Simulation summary

According to HSE06, SnPbSe2 (space group No. 123) (remark: doubtful: it includes the strain energy of another functional's geometry) has an energy of mixing from SnSe and PbSe in the Fm-3m structure of 5.796 meV/atom.